r2SCAN gives an O vacancy with added H and F near the interface of amorphous Al2O3 on β-Ga2O3(-201) (1.1 Å into the a-Al2O3 from interface 1) (remark: one site in one model; a lower structure may be missing; its depth differs with its charge; not checked against measurements) a binding energy (positive if bound) relative to free H and F atoms, charge +2 before and after of 9.54 eV, a binding energy (positive if bound) relative to a free H atom and a free F atom (Fermi level at the VBM of β-Ga2O3) of 9.54 eV and a binding energy (positive if bound) relative to a free H atom and a free F atom (Fermi level at mid-gap of β-Ga2O3) of 9.54 eV. r2SCAN gives an N vacancy with added H and F near the interface of Al2O3 on GaN(0001) (1.5 Å deep in GaN, interface 1, Ga-face (0001) GaN/Al2O3) (remark: one site in one model; the defect moves or rebonds away from this site; includes a wider rearrangement of the stack; its depth differs with its charge; not checked against measurements) a binding energy (positive if bound) relative to free H and F atoms, charge +2 before and after of 6.44 eV and a binding energy (positive if bound) relative to a free H atom and a free F atom (Fermi level at mid-gap of GaN) of 6.27 eV.